DFT results

[EAM (force field)] Ti5Cu3Al2 (P3m1): bulk modulus = 90 GPa